{"formula": "In2Sc3P5", "sg": "C2/m, no. 12", "xc": "SOGGA", "remark": "doubtful: it includes the strain energy of another functional's geometry", "E_form [eV/atom]": -0.80}
{"formula": "Li2SrSnTe3Se", "sg": "Cm, no. 8", "xc": "r2SCAN+D3(BJ)-ATM", "remark": "doubtful: it includes the strain energy of another functional's geometry", "E_form [eV/atom]": -1.09}
{"formula": "InGaScAsS3", "sg": "Cm, no. 8", "xc": "r²SCAN", "E_form [eV/atom]": -0.97}
{"formula": "Re9CN2", "sg": "P-62m", "xc": "rVV10", "remark": "doubtful: it includes the strain energy of another functional's geometry", "E_form [eV/atom]": -0.02}
{"formula": "CaPdP2O6", "sg": "R3, no. 146", "xc": "LDA", "remark": "doubtful: it includes the strain energy of another functional's geometry", "E_form [eV/atom]": -2.13}
{"formula": "KB2NbO6", "sg": "R-3", "xc": "GGA-PBEsol", "E_form [eV/atom]": -2.53}
{"formula": "AuCNS", "sg": "Pnnm", "xc": "r²SCAN", "E_form [eV/atom]": 0.38}
{"formula": "K3NaTe4O10", "sg": "Pm, no. 6", "xc": "GGA-PBEsol", "E_form [eV/atom]": -1.24}